## clean (110) facet of Mo, reaction MoCp2H2 → C10H11Mo* + H* (by C-H scission; MoCp2H2 = bis(cyclopentadienyl)dihydridomolybdenum), surface cell area 1.12 nm²
r2SCAN+rVV10 results
remark: not checked against measurements
E(adsorbed products) − E(separated reactants): -3.77 eV

## reaction Ru(C2H5)Cp(CO)2* → Ru(cyclo[CCHCHCHCH])(C2H5)(CO)2* + H* on Ru(10-15)
RPBE//rev-vdW-DF2 results
remark: this method puts whole depositions too far uphill
ΔE$_{rxn}$ (species adsorbed separately): -1.03 eV

## amorphous SiO$_{2}$ surface bearing 4.1 OH groups per nm², reaction [C4H12NSi]* + Ru(C6H6)(chd) → [C4H12NSi]Ru(C6H6)* + chd (Ru(C6H6)(chd) = (benzene)(1,3-cyclohexadiene)ruthenium) at a full inhibitor layer of bis(dimethylamino)dimethylsilane (bound by SiMe2(NMe2)2 + H* → SiC4H12N* + C2H7N; 2.1 per nm²), surface cell area 1.45 nm²
r2SCAN+rVV10 results
remark: not checked against measurements; one patch of a glass that a learned potential made; the separated products may be too high; the slab has a lower form
overall reaction energy, separated reactants to separated products: 2.53 eV

## decomposition of adsorbed W(C$_{2}$H$_{5}$)F$_{2}$ to adsorbed WF$_{2}$ and adsorbed C$_{2}$H$_{5}$ on the W(110) surface
rev-vdW-DF2 results
remark: this method puts whole depositions too far uphill
ΔE$_{rxn}$ (species adsorbed separately): -0.37 eV